{"compound": "orthorhombic C2 Ge1 O6", "space_group": "C222, no. 21", "method": "DFT (PBEsol)", "density ρ [g/cm³]": 3.389, "nearest-neighbor distance averaged over all atoms [Å]": 1.421, "a [Å]": 4.454, "length of lattice vector b [Å]": 8.234, "cell parameter along the c axis [Å]": 5.148, "average distance from C to its 4 nearest neighbors [Å]": 1.391}
{"compound": "ordered Hf0.75Ti0.25Se2", "system": "Se-site Br (Br_{Se}) (site 1 of 4) in a sheet, 1-in-24 replacement", "method": "DFT (PBE)", "work function φ [eV]": 5.1}